| crystal | system | method | remark | ¹⁷O quadrupole coupling constant (C_Q) [MHz] |
|---|---|---|---|---|
| low-density amorphous InGaZnO4 (4.75 g/cm³) | O atom (bonded to 1 In, 1 Ga and 1 Zn at 1.80 to 2.11 Å), undefected host, quenched structure no. 2 | LAK on r2SCAN geometries | such values missed their lab check; a learned potential made the glass; the sign means little, as η is near 1 | 3.78 |